First-principles data

Within GGA-PBEsol, In₂ScYN₄ in P4mm (+2% biaxial strain in (001), no Poisson relaxation) is found to have a lowest optical phonon frequency at Γ (imaginary shown as negative) of -83.41 cm^-1.

Within GGA-PBEsol, BiZn₂ScO₆ in R3 (remark: without LO-TO splitting) is found to have a highest optical phonon frequency at Γ of 622 cm^-1.